compound	space group	case	theory	remark	result
monoclinic CuAsTeSe	P21/c	-	r2SCAN	-	compression modulus 22 GPa
rhombohedral HgTi5B8	R-3m	-	phonons alone in r2SCAN, at 300 K	-	electron λ_mfp (300 K, r2SCAN) 12.8 nm
orthorhombic BeZn2Se3	Cmc21	-	r2SCAN+rVV10	-	calculated electronic band gap 2.7 eV
hexagonal Tc3ScLi2N6	P63/mcm	-	a learned potential, on a structure that the potential relaxed and DFT didn't	-	volume after relaxation with a machine-learning interatomic potential instead of DFT 9.36 Å3/atom; MLIP formation energy (MLIP-relaxed structure, no DFT relaxation) -0.581 eV/atom; MLIP energy above competing phases (MLIP-relaxed structure, no DFT relaxation) 60 meV/atom
orthorhombic TeSeO4	Ima2	-	HSEsol	without LO-TO splitting	top zone-centre optical mode 875 cm⁻¹
Ag2GaAlTe4	I-42m	temperature: 600, bands: hse06, carriers: electrons, doping: 19	perturbation theory (r2SCAN)	-	electronic dielectric constant supplied to AMSET 9.0
trigonal ScZn2CuO4	P-3m1	-	r2SCAN	-	theoretical density 5.14 g/cm³; decomposition energy ΔE_d (compound minus competing phases) 10 meV/atom; cohesive energy E_c 4.89 eV/atom
(110) orthorhombic Al2Ga4P4S3 surface	Cmc21	-	r2SCAN	-	specific surface energy 0.6 J/m^2